the gas-phase insertion SiBr4 + GeH2 → GeH2BrSiBr3 was studied in ωB97X-D3(BJ), where its Hirshfeld (stockholder) charge of silicon in the product equals 0.19 e and its Hirshfeld (stockholder) charge of germanium in the product equals 0.22 e.